KCa₂TaO₅ (space group Immm) was studied in DFT-HSE06, where its theoretical direct gap E_g,dir equals 4.914 eV, its Voigt–Reuss–Hill shear modulus equals 62.02 GPa, its Young's modulus (Voigt–Reuss–Hill average) equals 158.4 GPa, its Voigt-Reuss-Hill Poisson ratio ν_VRH equals 0.277, its v_L (polycrystal) equals 6.425 km/s and its transverse acoustic velocity v_T in polycrystalline form equals 3.567 km/s.

Ge₃C (space group R-3m) was studied in DFT (LDA), where its volume per atom equals 16 Å³/atom.